(101) surface of α-cristobalite SiO₂ with 4.9 Q³ silanols/nm², band of the O-H stretch of hydrogen-bonded OH bonded to Hf and Si (one mode per cell) at the reacting site before the step O-HfCl3* + MeNH2 → O-HfCl2(NHMe)* + HCl (earlier: HfCl4 binds at O-H and loses Cl as HCl), cell covering 1.6 square nanometres | rev-vdW-DF2 (remark: not checked against measurements) | absolute IR intensity A per cell (E-field perpendicular to the surface) 0.4 km/mol